First-principles data

rev-vdW-DF2//r2SCAN+rVV10 predicts that the etch step (*Si)2(*SiH)Si• + Cl2(g) → (*Si)2(*SiH)SiCl + Cl(g) (the dangling bond taking Cl from Cl2) on Si(100)-(2×1), with one H on each dimer atom (1.18 nm² cell) (remark: r2SCAN+rVV10 missed its lab check on barriers; semilocal DFT tends to lower or remove radicals' barriers; without the halogen atom's spin-orbit coupling) has a transition-state energy (relative to the separated reactants) of -0.32 eV.
rev-vdW-DF2 on r2SCAN+rVV10 geometries gives the reaction Si-CH3 + CH3OH → Si-OCH3 + CH4 of one molecule with one Si-CH3 bond in hydrogenated amorphous silicon carbide (a-SiC:H, 42 at.% H, Si₄₀C₄₄H₆₀ cell) (mean of representative bonds, n = 3) (remark: barely checked against measurements; the glass is a bond-switching model; probably about 0.2 eV too low, to judge by coupled cluster on molecules) a transition-state energy (relative to the free gas and the empty glass) of 2.57 eV and an activation barrier (from the molecule's lowest state beside the bond) of 2.07 eV.
r2SCAN+rVV10 predicts that the reaction Si-H + HBr → Si-Br + H2 of one molecule with one Si-H bond in hydrogenated amorphous silicon, with 10% H (modelled as H12Si108) (at one 1.5 Å bond picked as typical, with the attacked Si bonded to H at 1.50, Si at 2.38, Si at 2.39 and Si at 2.41 Å, and the leaving H to 1 Si) (remark: barely checked against measurements; a learned potential made the glass; some cells of the glass have a lower form; probably about 0.2 eV too low, to judge by coupled cluster on molecules) has a transition-state energy (relative to the free gas and the empty glass) of 1.31 eV.
RPBE//r2SCAN+rVV10 gives the etch step (*O)3SiF + HF(g) + H2O(g) → (*O)2SiF2 + *OH + H2O(g) (HF breaking the Si-O back bond, with H2O as the proton's relay) on α-cristobalite SiO2(101) with 4.9 NH2 per nm² (1.63 nm² cell) (remark: r2SCAN+rVV10 missed its lab check on barriers; the surface is metastable, as it has a lower form) a transition-state energy (relative to the separated reactants) of 0.93 eV and a reverse barrier (from the adsorbed products) of 0.69 eV.
r2SCAN+rVV10 gives the reaction Si-O + CH3OH → Si-OCH3 + H-O of one molecule with one Si-O bond in porous methylated silica glass (SiCOH) containing two CH3 groups per three Si (modeled by Si₂₇C₁₈O₄₅H₅₄) (lowest identified by screening such bonds) (remark: barely checked against measurements; the glass is a bond-switching model; probably about 0.2 eV too low, to judge by coupled cluster on molecules) a transition-state energy (relative to the free gas and the empty glass) of 0.73 eV.
rev-vdW-DF2 on r2SCAN+rVV10 geometries predicts that the reaction Si-O + H2 → Si-H + H-O of one molecule with one Si-O bond in glassy La₂Si₂O₇ (local environment of one typical 1.61 Å bond: 4 O around the attacked Si, 1 Si and 2 La around the leaving O, whose remaining bonds make 100° and 143° with that bond) (remark: barely checked against measurements; a learned potential made the glass; probably about 0.2 eV too low, to judge by coupled cluster on molecules; the search is unsure in glasses with a metal; the attacked bond doesn't fully break) has a transition-state energy (relative to the free gas and the empty glass) of 2.39 eV.
rev-vdW-DF2 on r2SCAN+rVV10 geometries predicts that the reaction Ge-Ge + HCl → Ge-Cl + H-Ge of one molecule with one Ge-Ge bond in glassy GeSe (mean of representative bonds, n = 3) (remark: barely checked against measurements; a learned potential made the glass; probably about 0.2 eV too low, to judge by coupled cluster on molecules; many such bonds gave no path; at some sites a higher saddle may lie on the way) has a transition-state energy (relative to the free gas and the empty glass) of 1.50 eV and an activation barrier (from the molecule's lowest state beside the bond) of 1.24 eV.
r2SCAN+rVV10 predicts that the reaction Si-O + H2 → Si-H + H-O of one molecule with one Si-O bond in amorphous Hf2Si2O5N2 (at one 1.61 Å bond picked for a low transition state, with the attacked Si bonded to 3 O and 1 N, and the leaving O to 1 Si and 1 Hf at an angle of 97° to the bond) (remark: barely checked against measurements; a learned potential made the glass; other bonds change too; probably about 0.2 eV too low, to judge by coupled cluster on molecules; the search is unsure in glasses with a metal; the attacked bond doesn't fully break; a higher saddle may lie on the way) has a transition-state energy (relative to the free gas and the empty glass) of 1.26 eV.
rev-vdW-DF2 on r2SCAN+rVV10 geometries predicts that the reaction Se-Se + H2 → Se-H + H-Se of one molecule with one Se-Se bond in glassy As₂Se₃ (typical homopolar bond of 2.36 Å, target Se with 1 Se and 1 As neighbours, departing Se with 1 Se and 1 As neighbours, making 97° with the bond) (remark: barely checked against measurements; a learned potential made the glass; other bonds change too; probably about 0.2 eV too low, to judge by coupled cluster on molecules) has a transition-state energy (relative to the free gas and the empty glass) of 1.33 eV and an activation barrier (from the molecule's lowest state beside the bond) of 0.75 eV.
r2SCAN on r2SCAN+rVV10 geometries predicts that the reaction Al-N + H2 → Al-H + H-N of one molecule with one Al-N bond in glassy Al₃O₃N (mean of representative bonds, n = 3) (remark: barely checked against measurements; a learned potential made the glass; probably about 0.2 eV too low, to judge by coupled cluster on molecules; the search is unsure in glasses with a metal; at some sites the attacked bond doesn't fully break) has a transition-state energy (relative to the free gas and the empty glass) of 2.85 eV.
r2SCAN+rVV10 gives the reaction Se-Se + HBr → Se-Br + H-Se of one molecule with one Se-Se bond in amorphous GeSe2 (at one 2.34 Å bond picked for a low transition state and for a low product, with the attacked Se bonded to 1 Se and 1 Ge, and the leaving Se to 1 Se and 1 Ge at an angle of 101° to the bond) (remark: barely checked against measurements; a learned potential made the glass; other bonds change too; probably about 0.2 eV too low, to judge by coupled cluster on molecules; the highest of 2 saddles; counted from a lower form of the glass) a transition-state energy (relative to the free gas and the empty glass) of 0.67 eV.
r2SCAN on r2SCAN+rVV10 geometries gives the reaction Ti-O + NH3 → Ti-NH2 + H-O of one molecule with one Ti-O bond in glassy SrTiO₃ (for cleavage of one typical 1.78 Å bond between the Ti under attack (bound to 4 O) and the departing O (bound to 1 Ti and 3 Sr, at 99°, 108° and 133° to that bond)) (remark: barely checked against measurements; a learned potential made the glass; other bonds change too; probably about 0.2 eV too low, to judge by coupled cluster on molecules; the search is unsure in glasses with a metal; the attacked bond doesn't fully break) a transition-state energy (relative to the free gas and the empty glass) of 2.11 eV.
r2SCAN on r2SCAN+rVV10 geometries gives the reaction Si-O + CH3OH → Si-OCH3 + H-O of one molecule with one Si-O bond in amorphous carbon-doped silicon oxide (SiCOH) with a methyl/Si molar ratio of unity (represented by Si₂₂C₂₂O₃₃H₆₆) (mean of representative bonds, n = 3) (remark: barely checked against measurements; the glass is a bond-switching model; probably about 0.2 eV too low, to judge by coupled cluster on molecules) a transition-state energy (relative to the free gas and the empty glass) of 1.79 eV and an activation barrier (from the molecule's lowest state beside the bond) of 1.94 eV.
PBE0-D3(BJ) on r2SCAN+rVV10 geometries predicts that the reaction S-S + H2O → S-OH + H-S of one molecule with one S-S bond in glassy GeS₂ (at one 2.05 Å bond picked for a low product, with the attacked S bonded to 2 S, and the leaving S to 1 S and 1 Ge at an angle of 98° to the bond) (remark: barely checked against measurements; a learned potential made the glass; probably about 0.2 eV too low, to judge by coupled cluster on molecules) has a transition-state energy (relative to the free gas and the empty glass) of 2.04 eV and an activation barrier (from the molecule's lowest state beside the bond) of 2.41 eV.
r2SCAN on r2SCAN+rVV10 geometries predicts that the reaction Zn-O + H2 → Zn-H + H-O of one molecule with one Zn-O bond in glassy ZnSnO₃ (mean of representative bonds, n = 3) (remark: barely checked against measurements; a learned potential made the glass; probably about 0.2 eV too low, to judge by coupled cluster on molecules; the search is unsure in glasses with a metal; reducing the cations instead may be far more favourable; at some sites the attacked bond doesn't fully break; a higher saddle may lie on the way; at some sites a higher saddle may lie on the way; at some sites the energy may include a settling of the glass) has a transition-state energy (relative to the free gas and the empty glass) of 1.82 eV.
rev-vdW-DF2//r2SCAN+rVV10 gives the etch step (*N)2SiF2 + Cl(g) → (*N)SiClF2 + *N• (Cl• breaking the Si-N back bond, from the Si side; once the site has reacted with 1 HF) on amorphous Si3N4 with 4.3 F and 4.3 NH per nm² (initial bond lengths at one Si site: Si–F 1.58 and 1.58 Å, Si–N 1.73 and 1.74 Å, cell area 1.16 nm²) (remark: r2SCAN+rVV10 missed its lab check on barriers; a barrierless path may exist; a higher saddle may lie on the way; a lower path may exist; any barrier to the etchant's arrival is left out; its edge-sharing tetrahedra may be unusually reactive; one patch of a glass that a learned potential made; one site of one small amorphous model; semilocal DFT tends to lower or remove radicals' barriers; the saddle covers only a later part of the step; the surface is metastable, as it has a lower form; without the halogen atom's spin-orbit coupling) a transition-state energy (relative to the separated reactants) of -0.11 eV.